DFT results

Formula; Case; Method; Remark; Result
amorphous InGaZnO4 of low density (5.24 g/cm³); "O atom (of a hydroxyl; neighbours Zn at 1.96 Å (which has 4 O), Zn at 2.01 Å (4 O); H at 0.967 Å; 0.97 Å from the defect) at interstitial H (charge -1; as a hydroxyl; nearest metals Zn at 2.4 Å, Zn at 2.4 Å, Ga at 2.7 Å, In at 3.0 Å and Zn at 3.4 Å)"; LAK on r2SCAN geometries; "such values missed their lab check; a learned potential made the glass; metals trap two of the electrons, and in HSE06 such forms are almost never as stable as charge +1; includes a lasting rearrangement of the glass"; "¹⁷O quadrupolar coupling constant C_Q -6.99 MHz; asymmetry parameter η of the electric field gradient tensor 0.28"
a-GaZnO (Ga:Zn = 5:1); "O atom (bonded to 3 Ga; 3.84 Å from the defect) at an O vacancy (charge 0; the missing O was bonded to 2 Ga and 2 Zn; nearest metals Ga at 1.5 Å, Ga at 1.7 Å, Zn at 2.5 Å, Zn at 2.6 Å and Ga at 3.3 Å)"; LAK on r2SCAN geometries; "such values missed their lab check; a learned potential made the glass"; ¹⁷O quadrupolar coupling constant C_Q -5.37 MHz
a-InZnO (In:Zn = 5:1); O atom (bonded to 4 In at 2.09 to 2.19 Å), defect-free, melt-quenched sample 2; HSE06 on r2SCAN geometries; "such values missed their lab check; a learned potential made the glass"; ¹⁷O quadrupolar coupling constant C_Q 1.70 MHz
amorphous In-Ga-Zn oxide (In:Ga:Zn = 4:2:3); "O atom (bonded to 1 In, 1 Ga and 1 Zn; 3.05 Å from the defect) at an O vacancy holding one H (charge -1; as H on metal; the missing O was bonded to 2 In and 2 Zn; nearest metals Zn at 1.8 Å, Zn at 1.9 Å, In at 2.1 Å, In at 2.5 Å and Zn at 3.6 Å)"; r2SCAN; "such values missed their lab check; a learned potential made the glass; it may ionize in a larger cell; metals trap two of the electrons, and in HSE06 such forms are almost never as stable as charge +1"; "¹⁷O quadrupolar coupling constant C_Q 4.49 MHz; asymmetry parameter η of the electric field gradient tensor 0.09"
amorphous In-Ga-Zn oxide (In:Ga:Zn = 1:3:2); "O atom (bonded to 1 Ga and 2 Zn; 2.71 Å from the defect) at interstitial H (charge +1; as a hydroxyl; nearest metals Zn at 2.2 Å, Zn at 2.4 Å, Ga at 2.4 Å, Zn at 2.5 Å and Zn at 2.5 Å)"; LAK on r2SCAN geometries; "such values missed their lab check; a learned potential made the glass"; ¹⁷O quadrupolar coupling constant C_Q 3.96 MHz
amorphous In-Ga-Zn-O (In:Ga:Zn = 5:1:6); "O atom (bonded to 2 In and 2 Zn; 2.53 Å from the defect) at interstitial H (charge -1; as a hydroxyl; nearest metals Zn at 2.3 Å, In at 2.6 Å, In at 2.8 Å, Zn at 2.9 Å and In at 2.9 Å)"; r2SCAN; "such values missed their lab check; a learned potential made the glass; it may ionize in a larger cell; metals trap two of the electrons, and in HSE06 such forms are almost never as stable as charge +1"; "¹⁷O quadrupolar coupling constant C_Q 1.57 MHz; asymmetry parameter η of the electric field gradient tensor 0.70"
amorphous In-Ga-Zn oxide (In:Ga:Zn = 2:2:1); O atom (bonded to 3 In and 1 Ga at 2.06 to 2.31 Å), defect-free, quenched sample 5; r2SCAN with semicore states; "such values missed their lab check; a learned potential made the glass"; ¹⁷O quadrupolar coupling constant C_Q 1.60 MHz
a-GaZnO (Ga:Zn = 1:1); O atom (bonded to 2 Ga and 1 Zn at 1.84 to 2.12 Å), defect-free, melt-quenched sample 2; r2SCAN; "such values missed their lab check; a learned potential made the glass"; "¹⁷O quadrupolar coupling constant C_Q 5.78 MHz; asymmetry parameter η of the electric field gradient tensor 0.55"
amorphous In-Ga-Zn-O (In:Ga:Zn = 2:1:1); O atom (bonded to 3 In at 2.11 to 2.21 Å), defect-free, melt-quenched sample 7; r2SCAN with semicore states; "such values missed their lab check; a learned potential made the glass"; ¹⁷O quadrupolar coupling constant C_Q 5.90 MHz
amorphous In-Ga-Zn-O (In:Ga:Zn = 1:4:1); O atom (bonded to 3 Ga at 1.83 to 1.97 Å), defect-free, melt-quenched sample 2; HSE06 on r2SCAN geometries; "such values missed their lab check; a learned potential made the glass"; ¹⁷O quadrupolar coupling constant C_Q -4.89 MHz
amorphous In-Ga-Zn oxide (In:Ga:Zn = 1:1:2); "O atom (bonded to 1 Ga and 3 Zn; 3.32 Å from the defect) at an O vacancy (charge +2; the missing O was bonded to 2 In and 2 Zn; nearest metals Zn at 1.7 Å, In at 2.6 Å, Ga at 3.0 Å, Zn at 3.1 Å and Zn at 3.2 Å)"; HSE06 on r2SCAN geometries; "such values missed their lab check; a learned potential made the glass; includes a lasting rearrangement of the glass"; ¹⁷O quadrupolar coupling constant C_Q 3.26 MHz
amorphous In-Ga-Zn oxide (In:Ga:Zn = 4:1:1); "O atom (bonded to 1 In, 1 Ga and 1 Zn; 3.89 Å from the defect) at interstitial H (charge +1; as a hydroxyl; nearest metals Zn at 2.5 Å, In at 2.6 Å, Ga at 2.6 Å, In at 2.7 Å and In at 3.0 Å)"; LAK on r2SCAN geometries; "such values missed their lab check; a learned potential made the glass"; ¹⁷O quadrupolar coupling constant C_Q 5.31 MHz